Calculated properties

4H-SiC (P63mc), Ga on C's site, 4H polytype, hexagonal (h) C site, charge -1, no free-carrier scattering, averaged over directions; r2SCAN + T-matrix and Boltzmann transport (remark: this method missed its lab check on dopants that give free carriers; the defect's scattering is probably a little low; rough, as it's largely extrapolated to long waves); lattice thermal conductivity at 300 K for a defect concentration of 1 × 10²¹ cm⁻³: 69.5 W m-1 K-1